First-principles data

When a sheet of PtO2 (-0.8% biaxial strain in its plane) is calculated with PW91, the VBM depth below vacuum is 7.24 eV.
We ran PBE on Ti2TaWCo8 in R3m (+1% biaxial strain in the (0001) plane) and found that its cell volume per atom is 12.4 Å³ per atom.
We ran PBEsol on Sc3InN4 in Pm-3m, #221 and found that its cell volume per atom is 11.6 Å³ per atom.
When Dy4FeNi2Si12 in Pmm2, #25 is calculated with PBE, the formation energy is -0.56 eV per atom.
When GdPtBi in F-43m is calculated with HSE06, the calculated electronic band gap is 0.00 eV.
When SiGe in P2_1/m, #11 (+2% biaxial strain in the (001) plane) is calculated with r²SCAN, the cell volume per atom is 22.1 Å³ per atom.
When PdNiGe in P63/mmc is calculated with SevenNet-l3i5 (machine-learned potential) (remark: without LO-TO splitting), the maximum zone-center phonon frequency (no LO-TO splitting) is 255 1/cm.
When In2SeS in R3m (-0.75% biaxial strain in the (0001) plane) is calculated with PET-OMAD-S+D3(BJ) (machine-learned potential) (remark: without LO-TO splitting), the maximum zone-center phonon frequency (no LO-TO splitting) is 274 1/cm.